Calculated properties

formula; system; functional; remark; coverage-induced shift of the transition-state energy from its clean-surface value, both relative to the gas phase [eV]
H2* → 2 H* on Al/Co-terminated CoAl(110) with 7.7 Cl atoms per nm² preadsorbed; 0.91 nm² surface supercell; rev-vdW-DF2; "this method missed its lab check on clean surfaces' barriers; the program warned about an electronic state; the clean surface's value is doubtful; it binds differently on the clean surface"; 1.12